14H-PbI2 [P3m1], sheet, 2 layers
functional: rVV10
cleavage energy Ecl: 0.26 J m-2

AuPS2 [#6], 2D form, number of layers: 2
functional: r2SCAN+D3(BJ)
cleavage energy Ecl: 0.39 J m-2